Simulation summary

compound, symmetry, case, theory, remark, result
ordered SnSe1.5Te0.5, Pm, "substitutional Ge impurity at the Sn site (GeSn) (next to 5 Se and 1 Te), 1 in 8", r2SCAN+D3(BJ), -, cell parameter a 6.351 Å; b lattice parameter 3.879 Å; c-axis length 6.694 Å; mean distance between the dopant and its 6 nearest neighbours 2.642 Å; relative change in mean atomic volume -1.639 %
Ag2SnS2Te, Cmc21, "(100) surface, 12.3 Å film", DFT (PBEsol), -, CBM depth below vacuum 4.27 eV
Hf-Fe-Al compound HfFeAl5, P4/mmm, "substitutional Mo impurity at the Fe site (MoFe), 1 in 4", rev-vdW-DF2, doubtful: it includes the strain energy of another functional's geometry, substitutional energy 1.85 eV
V-Mo compound V4Mo5, I4/mmm, "(110) surface, 12.9 Å film", r2SCAN meta-GGA, -, mean nearest-neighbour distance 2.604 Å; distance between the top and bottom atomic planes of the slab 10.74 Å; shortest nearest-neighbor distance 2.548 Å
ordered Mg0.5Zn0.5O, Cm, "neutral O vacancy (VO) (site 1 of 6), 36-atom cell, from the pure elements", r2SCAN meta-GGA, -, E_form 5.90 eV
MgHf2C (magnesium hafnium carbide), R3m, "(11-20) surface, 6.5 Å film", BEEF-vdW, doubtful: it includes the strain energy of another functional's geometry, specific surface energy 1.99 J/m2
CoNi3Pt4, P1, -, HSE06 hybrid DFT, -, electronic density of states near the Fermi level (within about 0.4 eV) 0.285 states/eV per atom; spin polarisation near the Fermi level -16.70 %; largest local spin magnetic moment μ_spin 2.327 μ_B
orthorhombic PtSi, -, "(001) surface, 8.9 Å film", DFT (PBEsol), -, electronic density of states near the Fermi level (within about 0.2 eV) 0.387 states/eV per atom